Calculated properties

DFT-r2SCAN gives Ag1 La5 Te4 (31-1) (C2/m) a surface energy σ of 0.68 J m-2.
r²SCAN+rVV10, against HSE06's band edges gives H_i in Cd2 Mg1 Te3 (Cc) a deepest defect transition level, from the nearer of the VBM and CBM of 0.99 eV, a donor ionisation energy (E_C − E_D) of 0.99 eV, an acceptor energy level E_A measured from the top of the valence band of 1.16 eV and a H⁺ interstitial formation energy at the valence band edge of 0.89 eV.
r²SCAN+U predicts that Sr2GeO4 (I4/mmm) has an elastic shear modulus of 81 GPa and a Young's modulus E of 201 GPa.
r²SCAN+rVV10 gives Hf2 Ir1 N1 Zr1 (Cmcm) an elongation of the Wulff shape of 1.05, a flatness of the equilibrium crystal shape of 1.04, a dominant facet family's share of the equilibrium crystal shape (ECS) area of 27 %, a weighted surface energy γ̄ (Wulff shape) of 2.43 J m-2, an E_form (5 nm NP) of -1.011 eV atom⁻¹ and a particle sphericity from the Wulff construction of 0.96.